DFT results

- PtMgAs (No. 216): r2SCAN+SOC (remark: doubtful: it includes the strain energy of another functional's geometry) formation energy -0.65 eV per atom
- La3TiPd12 (P4/mmm), neutral Pd vacancy (site 5 of 5), 32-atom cell, from the pure elements: PET-OMAD-S (machine-learned potential) formation energy 1.49 eV
- famatinite-type Ga3InP4, substitutional Ge on the In site (Ge_In), 1 in 4: DFT-r2SCAN lattice constant a 5.565 Å, lattice constant c 11.02 Å, mean distance from the doped site to its 4 nearest neighbours 2.443 Å, change in volume per atom -0.806 %
- VYO3(100) surface (No. 62), 8.4 Å film: DFT-r2SCAN electron affinity 3.15 eV
- Sn2Mg2Ca2Ba (No. 166): DFT-PBEsol lattice constant a 5.054 Å, lattice constant c 28.54 Å, density 3.973 g/cm³, mean distance to the nearest neighbour 3.117 Å, shortest distance between two atoms 2.969 Å
- MgZn3Ge2O8 (R-3m): DFT-HSE06 hole mass (harmonic mean over directions) 1.177 m_e
- InAg6Sr2(11-20) surface (No. 164), 12.3 Å film: DFT-PBEsol work function 3.80 eV
- ScTi2N3 (Immm), (010) surface, 6.4 Å film: DFT-r2SCAN density of states within about 0.2 eV of the Fermi level 0.375 states/eV per atom
- Cd4ZnSc6Si (No. 38): DFT-r2SCAN formation energy -0.39 eV per atom
- Ni6Zn2C (Fm-3m), (111) surface, 16.6 Å film: r2SCAN+rVV10 density of states within about 0.2 eV of the Fermi level 0.428 states/eV per atom
- ZrCo3Si2 (C2/m), neutral Si vacancy (7-fold site), 36-atom cell, from the pure elements: DFT-r2SCAN (remark: doubtful: the cells may be in different spin or electronic states, so their differences needn't come from the stated change) formation energy 2.96 eV
- ZrPt2Si2 (P4/nmm), (100) surface, 3.9 Å film: DFT-PBEsol (remark: doubtful) density of states within about 0.2 eV of the Fermi level 0.698 states/eV per atom
- Zr2InN (P63/mmc), Sc substituting for Zr, 1 in 16: DFT-HSE06 substitution energy -0.34 eV
- NiHf2Si2 (No. 12), neutral Ni monovacancy (V_Ni), 30-atom cell: DFT-PBEsol (remark: doubtful: the average over energy may be far from the value at the Fermi level itself, and can even change the other way) density of states within about 0.4 eV of the Fermi level 0.492 states/eV per atom
- TiVZn4 (P4/mmm), (110) surface, 9.6 Å film: DFT-PBEsol (remark: doubtful) surface energy 1.71 J/m²
- PtZrSe2Te2 (No. 156), substitutional As on the Se site (As_Se) (next to 3 Zr), 1 in 8: HSE06+D3(BJ) substitution energy 1.34 eV
- Al2NP (No. 31), neutral O interstitial defect (O_i), 32-atom cell, from the pure elements: r2SCAN+rVV10 (remark: doubtful: it includes the strain energy of another functional's geometry) formation energy -2.87 eV
- AgNa4Cl5 (No. 12), substitutional Te on the Cl site (Te_Cl) (site 2 of 3), 1 in 15: optB88-vdW net spin moment of the cell 1 μB, largest spin moment on one atom 0.740 μB
- Ag4Au (No. 139): EAM (force field) volume 17.0 Å³ per atom
- Ga2Au5Ge2(110) surface (No. 12), 10.5 Å film: DFT-HSE06 (remark: doubtful: it includes the strain energy of another functional's geometry) surface energy 0.54 J/m²
- PbRh8Ge5Si2 (No. 1), middle pair: DFT-r2SCAN (remark: doubtful: the reference from which the result counts may be unsound) interaction energy of the pair (negative for attraction) 0.166 eV
- Cd8S3Se5 (No. 156), substitutional Br on the Se site (Br_Se) (site 2 of 5), 1 in 15: r2SCAN+rVV10 (remark: doubtful) calculated widest gap near the Fermi level 0.814 eV
- Sn2SiSeS3 (No. 8): DFT-r2SCAN hole mass (harmonic mean over directions) 0.292 m_e
- CuNiF6(11-20) surface (No. 148), 4.9 Å film: DFT-HSE06 net magnetic moment 0.38 μB per atom